First-principles data

HfSn₂S₂Se₄ (No. 156), Cl substitutional on S (Cl_S) (next to 3 Hf), 1 out of 8 by HSE06+D3(BJ) -> calculated gap between filled and empty levels 0.000 eV
Y₃Cu (No. 123), Au substitutional on Cu (Au_Cu), 25% Au-doped by r2SCAN+SOC -> density of states within about 0.4 eV of the Fermi level 1.276 states/eV per atom